Computed values

According to r2SCAN meta-GGA, cubic ScMgRhSn [F-43m] has a net magnetization of 0.00 μB/atom. At the r2SCAN meta-GGA level, Cu4CdSn [P-6m2] shows a net magnetization of 0.00 μB/atom.